non-crystalline HfO₂ with 6.7 surface OH groups per square nanometer, HfCl4 adsorbed on a full inhibitor layer of phenylphosphonic acid (bound by PhPO3H2 + OH* → PC6H5O3* + H* + H2O; 3.3 per nm²), A = 1.19 nm², P = 10 Pa
functional: transition-state theory on r2SCAN+rVV10
remark: not checked against measurements; it binds more strongly between the inhibitors; one patch of a glass that a learned potential made; rates may be too high at low temperature; with estimated vibrations
log10 of the equilibrium fractional coverage by the intact molecule, ignoring reactions (250 °C): -4.2

clean tungsten (110) surface, trichloro(cyclopentadienyl)hafnium adsorbed on a full inhibitor layer of butanethiol (bound by BuSH → C4H9S* + ½ H2; 6.1 per nm²), less one molecule per cell,, A = 1.48 nm², P = 10 Pa
functional: transition-state theory on r2SCAN+rVV10
remark: not checked against measurements; the reference layer relaxed to a lower form; with estimated vibrations
log10 of the equilibrium fractional coverage by the intact molecule, ignoring reactions (250 °C): -9.5

clean TiN (100) facet, (ethylcyclopentadienyl)(pyrrolyl)ruthenium adsorbed, A = 1.16 nm², P = 10 Pa
functional: transition-state theory on optB88-vdW//r2SCAN+rVV10
remark: not checked against measurements; a lower, reacted state exists
log10 of the equilibrium fractional coverage by the intact molecule, ignoring reactions (250 °C): 0.0

methylated amorphous SiO2 (a model of SiOCH), with 2.8 Si-CH3 and 1.4 OH per nm², tricarbonyl(trimethylenemethane)ruthenium adsorbed on a full inhibitor layer of 1,3-diisopropylimidazol-2-ylidene (bound by IiPr + H* → C9H17N2*; 0.7 per nm²), 1.45 nm² cell, gas at 10 Pa
functional: transition-state theory on rev-vdW-DF2//r2SCAN+rVV10
remark: not checked against measurements; one patch of a glass that a learned potential made; the slab may have a lower form; with estimated vibrations
log10 of the equilibrium fractional coverage by the intact molecule, ignoring reactions (250 °C): -9.5